First-principles data

compound, symmetry, functional, result
ThRhSiH, P4/nmm, r2SCAN meta-GGA, "electrons per atom (filled shells, Th 6d) 2.7; band centre from the Fermi level (filled shells, Th 6d) -3.32 eV; electrons per atom (filled shells, Th 5f) 0.6; band centre from the Fermi level (filled shells, Th 5f) -2.30 eV; electrons per atom (filled shells, Rh 4d) 8.3; band centre from the Fermi level (filled shells, Rh 4d) -3.56 eV"
LaW4O12, Im-3m, r2SCAN+U, formation energy -2.4 eV/atom